Computed values

When LiLaBe4C4 [P4/mmm] is calculated with r2SCAN, the calculated bandgap is 0.00 eV.